First-principles data

* wurtz-stannite AgCd2GaSe4: r²SCAN+rVV10 effective mass of electrons along the crystallographic c axis 0.10 mₑ, electron effective mass along [010] 0.11 mₑ, electron mass parallel to the a-axis 0.11 mₑ
* hexagonal Mo5N6 (P6_3/mcm): r2SCAN meta-GGA n(Mo 4d) per atom summed over filled states 4.3, DOS-weighted average of E − EF over occupied Mo 4d states -4.17 eV, n(N 2p) per atom summed over filled states 4.0, DOS-weighted average of E − EF over occupied N 2p states -5.35 eV
* orthorhombic V12GaSn3 (Pmmm): r2SCAN meta-GGA ωp 1.37 eV, Fermi-surface rms average of vF 1.23 ×10⁵ m/s, figure of merit ρ0λ 35.1 ×10⁻¹⁶ Ω m², lowest Drude plasma frequency 1.32 eV, largest principal plasma frequency 1.45 eV, best-axis ρλ 33.8 ×10⁻¹⁶ Ω m²
* hexagonal Ta6O13(TeO3)2 (P6_3/m): r²SCAN+rVV10 shifted to the HSE06 gap n(0) 2.18, high-frequency dielectric constant 4.76, optical constant n at 589 nm 2.25, long-wavelength birefringence 0.005, double refraction for 589 nm light 0.003, Vd 26
* FeSc7Cl12 (R-3): r2SCAN meta-GGA avg. Bader charge (Fe) -2.45 e, avg. Bader charge (Sc) 1.66 e, avg. Bader charge (Cl) -0.76 e
* hexagonal Y3Mg3PdCuAl (P-6): r2SCAN meta-GGA DOS(EF) 0.82 per eV per atom
* cubic Cs4U3NpS12 (Im-3m): r²SCAN+rVV10 electron density-of-states effective mass 15 mₑ, electron effective density of states (Nc) at 300 K 1.4e+21 cm⁻³, separation between the lowest conduction band and the next one of the same spin 0.00 eV, exchange splitting between the conduction band minima of the two spin channels 0.03 eV, effective hole mass 0.95 mₑ, density of states effective mass of holes 3.0 mₑ
* monoclinic Li3MnSiO4(CO3) (P2_1/m): r²SCAN+U ⟨V_Bader⟩(Li) 3.3 Å^3, ⟨V_Bader⟩(Mn) 8.2 Å^3, ⟨V_Bader⟩(Si) 2.8 Å^3, ⟨V_Bader⟩(C) 3.4 Å^3, ⟨V_Bader⟩(O) 15.1 Å^3
* tetragonal SrAu2Sn2 (P4/nmm): r2SCAN meta-GGA shortest Au–Sn bond length 2.68 Å, shortest Sr–Sn bond length 3.57 Å
* trigonal RbCdSbF6 (P3): r²SCAN shifted to the HSE06 gap direct absorption onset at α = 1 μm⁻¹ 5.54 eV, calculated onset energy in excess of the band gap Eg 0.18 eV, direct absorption onset at α = 10 μm⁻¹ 5.55 eV, α_direct at λ = 589 nm 0.00 per μm, ideal solar cell efficiency η (thickness L = 0.5 μm, direct absorption) 0.0 %
* MnCO3 (P2/c): r²SCAN+U mh* (11° from c*) 9.7 mₑ, b-axis hole mass mh,b 9.8 mₑ, mh* (11° from a) 24 mₑ
* orthorhombic Ti3GeC (Pnma): r2SCAN meta-GGA DOS(EF) 0.55 per eV per atom